When an O atom (bonded to 1 In, 1 Ga and 1 Zn; 2.83 Å from the defect) at an O vacancy with one H 2.3 Å away (charge -1; as H on metal; the missing O was bonded to 3 In and 1 Ga; the metals nearest to the vacant site are In at 1.9 Å, In at 1.9 Å, Ga at 2.1 Å, In at 2.6 Å and Ga at 3.6 Å) in amorphous-phase InGaZnO₄ is calculated with HSE06 on r²SCAN geometries (remark: such values missed their lab check; a learned potential made the glass; it may ionize in a larger cell; metals trap two of the electrons, and in HSE06 such forms are almost never as stable as charge +1; the sign means little, as η is near 1), the electric quadrupole coupling constant C_Q of the O-17 nucleus is -5.85 MHz.
When an O atom (bonded to 4 In; 3.99 Å from the defect) at interstitial H (charge -1; as a hydroxyl; nearest metals In at 2.6 Å, In at 2.7 Å, In at 2.8 Å, In at 2.8 Å and In at 2.9 Å) in amorphous In2O3 is calculated with LAK on r²SCAN geometries (remark: such values missed their lab check; a learned potential made the glass; metals trap two of the electrons, and in HSE06 such forms are almost never as stable as charge +1; includes a lasting rearrangement of the glass), the electric quadrupole coupling constant C_Q of the O-17 nucleus is -1.47 MHz.
When an O atom (bonded to 2 Ga and 1 Zn; 3.17 Å from the defect) at interstitial H (charge -1; as H on metal; nearest metals Ga at 1.6 Å, Zn at 1.9 Å, Ga at 3.0 Å, Ga at 3.3 Å and Ga at 3.6 Å) in amorphous Ga-Zn-O with Ga:Zn = 2:1 is calculated with LAK on r²SCAN geometries (remark: such values missed their lab check; a learned potential made the glass; usually not the lowest form at this charge; includes a lasting rearrangement of the glass), the electric quadrupole coupling constant C_Q of the O-17 nucleus is 4.36 MHz.
We ran r²SCAN on an O atom (bonded to 3 Ga at 1.82 to 1.94 Å) in amorphous-phase Ga₂O₃ (non-defective cell, melt-quench realization 7) (remark: such values missed their lab check; a learned potential made the glass) and found that its electric quadrupole coupling constant C_Q of the O-17 nucleus is 5.27 MHz and its electric field gradient asymmetry parameter is 0.33.
When an O atom (neighbours Ga at 1.84 Å (which has 4 O), Ga at 1.89 Å (4 O), Ga at 1.92 Å (4 O); 2.33 Å from the defect) at an O vacancy (charge +2; the missing O was bonded to 3 Ga; nearest metals Ga at 1.9 Å, Ga at 2.2 Å, Ga at 2.3 Å, Ga at 3.0 Å and Ga at 3.5 Å) in amorphous Ga-Zn-O with Ga:Zn = 5:1 is calculated with HSE06 on r²SCAN geometries (remark: such values missed their lab check; a learned potential made the glass), the electric quadrupole coupling constant C_Q of the O-17 nucleus is 6.57 MHz and the electric field gradient asymmetry parameter is 0.53.
When an O atom (bonded to 3 In and 1 Zn; 3.26 Å from the defect) at an O vacancy holding one H (charge +1; as H on metal; the missing O was bonded to 2 In and 1 Ga; nearest metals In at 2.1 Å, In at 2.3 Å, Ga at 2.7 Å, Zn at 3.0 Å and Ga at 3.2 Å) in amorphous In-Ga-Zn oxide (In:Ga:Zn = 2:1:3) is calculated with LAK on r²SCAN geometries (remark: such values missed their lab check; a learned potential made the glass; includes a lasting rearrangement of the glass), the electric quadrupole coupling constant C_Q of the O-17 nucleus is -3.11 MHz.
We ran r²SCAN on an O atom (bonded to 3 In; 3.41 Å from the defect) at an O vacancy holding one H (charge -1; as H on metal; the missing O was bonded to 3 In and 1 Zn; nearest metals In at 1.6 Å, In at 2.0 Å, Zn at 2.3 Å, In at 2.7 Å and In at 3.6 Å) in amorphous In-Zn oxide (In:Zn = 1:3) (remark: such values missed their lab check; a learned potential made the glass; it may ionize in a larger cell; metals trap two of the electrons, and in HSE06 such forms are almost never as stable as charge +1) and found that its electric quadrupole coupling constant C_Q of the O-17 nucleus is 4.56 MHz and its electric field gradient asymmetry parameter is 0.23.
When an O atom (bonded to 1 In and 2 Ga; 2.82 Å from the defect) at interstitial H (charge +1; as a hydroxyl; nearest metals Ga at 2.3 Å, Ga at 2.4 Å, Ga at 2.7 Å, Ga at 2.8 Å and In at 2.9 Å) in amorphous In-Ga oxide (In:Ga = 1:1) is calculated with LAK on r²SCAN geometries (remark: such values missed their lab check; a learned potential made the glass), the electric quadrupole coupling constant C_Q of the O-17 nucleus is 3.74 MHz.
We ran r²SCAN on an O atom (bonded to 2 Ga and 1 Zn; 2.82 Å from the defect) at an O vacancy holding one H (charge -1; as H on metal; the missing O was bonded to 3 Ga; nearest metals Ga at 1.5 Å, Ga at 1.9 Å, Ga at 2.0 Å, Zn at 2.5 Å and Zn at 3.4 Å) in amorphous Ga-Zn-O with Ga:Zn = 1:2 (remark: such values missed their lab check; a learned potential made the glass; it may ionize in a larger cell; metals trap two of the electrons, and in HSE06 such forms are almost never as stable as charge +1; the sign means little, as η is near 1) and found that its electric quadrupole coupling constant C_Q of the O-17 nucleus is 5.31 MHz and its electric field gradient asymmetry parameter is 0.95.
When an O atom (bonded to 1 In, 1 Ga and 2 Zn; 3.01 Å from the defect) at interstitial H (charge -1; as a hydroxyl; nearest metals Zn at 2.4 Å, Zn at 2.5 Å, Zn at 2.6 Å, Zn at 2.7 Å and In at 2.8 Å) in amorphous In-Ga-Zn oxide (In:Ga:Zn = 1:1:2) is calculated with r²SCAN (remark: such values missed their lab check; a learned potential made the glass; it may ionize in a larger cell; metals trap two of the electrons, and in HSE06 such forms are almost never as stable as charge +1; the sign means little, as η is near 1), the electric quadrupole coupling constant C_Q of the O-17 nucleus is -2.12 MHz and the electric field gradient asymmetry parameter is 0.92.
We ran r²SCAN on an O atom (bonded to 3 Zn at 1.84 to 1.93 Å) in amorphous In-Ga-Zn oxide (In:Ga:Zn = 1:3:6) (defect-free, quenched sample 8) (remark: such values missed their lab check; a learned potential made the glass) and found that its electric quadrupole coupling constant C_Q of the O-17 nucleus is 3.48 MHz and its electric field gradient asymmetry parameter is 0.20.
We ran r²SCAN on an O atom (bonded to 2 Ga and 1 Zn at 1.83 to 1.97 Å) in amorphous multicomponent oxide with In, Ga and Zn cations in a mole ratio of 1:4:1 (non-defective cell, melt-quench realization 4) (remark: such values missed their lab check; a learned potential made the glass) and found that its electric quadrupole coupling constant C_Q of the O-17 nucleus is 3.75 MHz and its electric field gradient asymmetry parameter is 0.76.
When an O atom (bonded to 3 In at 2.06 to 2.17 Å) in amorphous In-Ga oxide (In:Ga = 3:1) (defect-free, quenched sample 8) is calculated with r²SCAN (remark: such values missed their lab check; a learned potential made the glass), the electric quadrupole coupling constant C_Q of the O-17 nucleus is -3.27 MHz and the electric field gradient asymmetry parameter is 0.56.
We ran LAK on r²SCAN geometries on an O atom (neighbours Ga at 1.86 Å (which has 4 O), Ga at 1.90 Å (3 O), Zn at 1.99 Å (4 O); 3.15 Å from the defect) at an O vacancy with one H 2.6 Å away (charge -1; as H on metal; the missing O was bonded to 1 In, 1 Ga and 2 Zn; the metals nearest to the vacant site are Ga at 1.6 Å, In at 1.7 Å, Zn at 2.2 Å, Zn at 2.3 Å and Zn at 3.6 Å) in amorphous multicomponent oxide with In, Ga and Zn cations in a mole ratio of 2:1:1 (remark: such values missed their lab check; a learned potential made the glass; metals trap two of the electrons, and in HSE06 such forms are almost never as stable as charge +1) and found that its electric quadrupole coupling constant C_Q of the O-17 nucleus is 4.61 MHz and its electric field gradient asymmetry parameter is 0.32.
When an O atom (bonded to 1 In and 2 Ga at 1.83 to 2.14 Å) (the lower in coupling of 2 such) in amorphous In-Ga-O with In:Ga = 1:2 (non-defective cell, melt-quench realization 8) is calculated with r²SCAN (remark: such values missed their lab check; a learned potential made the glass), the electric quadrupole coupling constant C_Q of the O-17 nucleus is 5.59 MHz and the electric field gradient asymmetry parameter is 0.40.
We ran HSE06 on r²SCAN geometries on an O atom (bonded to 2 Ga; 3.60 Å from the defect) at an O vacancy (charge 0; the missing O was bonded to 1 In and 2 Ga; nearest metals In at 1.4 Å, Ga at 1.5 Å, Ga at 2.5 Å, In at 3.4 Å and Ga at 3.6 Å) in amorphous In-Ga-O with In:Ga = 1:5 (remark: such values missed their lab check; a learned potential made the glass; the sign means little, as η is near 1) and found that its electric quadrupole coupling constant C_Q of the O-17 nucleus is -4.78 MHz.